Calculated properties

Q: What does TASK on r2SCAN geometries give for the F-43m InAs host with yttrium incorporated at 1.56% of the indium lattice positions (2.8×10²⁰ cm⁻³) (without spin-orbit coupling, r2SCAN+rVV10 cell size and shape kept as before doping, periodically spaced neutral dopants) (remark: the same calculation in HSE06 missed its lab check)?
A: The computed doping-induced change in the separation of the host-like conduction and valence band edges is 0.077 eV.